Simulation summary

We ran r2SCAN+rVV10 on a surface Si atom (bonded to 3 Si, and to F of the adsorbate; 1.3 Å below the adsorbate-free surface's top heavy atom) beside reacted XeF2 (split into Xe (with no bond to the surface) and 2 × F (on Si)) on Si(111) surface with each outermost Si atom capped by one Cl atom (coverage 0.87 per nm²) (remark: other products may be lower) and found that its Si-Si bond distance is 2.37 Å and its bond length between surface Si and adsorbate F is 1.61 Å.